compound, symmetry, system, method, result, experiment
Ge₂PBr, -, "2D slab, ε_biax = -1% in plane", HSEsol, calculated band gap 1.50 eV, -
Ag6InSn, P4/mmm, -1.5% biaxial strain in the (001) plane, DFT-PBE, lattice constant a 4.226 Å; lattice constant c 8.559 Å; density 9.568 g/cm³; mean distance to the nearest neighbour 2.988 Å; shortest distance from In to its first shell of neighbours 2.988 Å; longest distance from In to its first shell of neighbours 2.997 Å, -
tetragonal Pb₄SnSe₅, No. 139, uniaxial strain ∥ [001]: +1.6%, hybrid DFT (HSE06), calculated smallest direct gap 0.525 eV, -
orthorhombic CuAuSn₈, No. 21, -, DFT (LDA), volume 23.4 Å³ per atom, -
MoVS4, -, "sheet, +1% uniaxial strain in its plane, at right angles to a shortest lattice vector", DFT-PBEsol, work function 6.00 eV, -
Rh5B4, P63/mmc, at 4 GPa, DFT-PBEsol, change in volume -1.399 %, -
monoclinic Cd₆ZnS₇, No. 8, "[100], [010] shear strain component = +3.38%", DFT-PBEsol, calculated smallest direct gap 1.036 eV, -
matlockite (PbFCl), -, uniaxial strain ∥ [001]: -1.5%, DFT-PBEsol, lattice constant a 4.090 Å; lattice constant c 7.085 Å; density 7.332 g/cm³; mean distance to the nearest neighbour 2.703 Å; shortest distance from Pb to its first shell of neighbours 2.521 Å; longest distance from Pb to its first shell of neighbours 2.521 Å, "unstrained PbFCl (tetragonal, P4/nmm): density = 7.05 g/cm³ (298 K); unstrained PbFCl (matlockite, P4/nmm): a = 4.106, c = 7.23 Å (299 K, X-ray diffraction)"
tetragonal ordered CsSnBr₀.₅Cl₂.₅, No. 139, -, SevenNet-0 (machine-learned potential), elastic constant C44 3.41 GPa; Poisson's ratio (Hill average) 0.352; longitudinal speed of sound in a polycrystal 2.926 km/s; transverse speed of sound in a polycrystal 1.397 km/s; elastic Debye temperature 140.8 K, -
tetragonal HfGa₈, No. 139, -, PET-OMAD-S (machine-learned potential), lowest optical phonon at the zone centre (negative if imaginary) -25.77 cm⁻¹, -
YSc2AlN4, I4/mmm, -, PET-OMAD-S (machine-learned potential), bulk modulus 195 GPa, -
trigonal ZnSiN₂, No. 156, -0.75% isotropic strain within the (0001) plane, PET-OMat-S (machine-learned potential), volume 10.6 Å³ per atom, -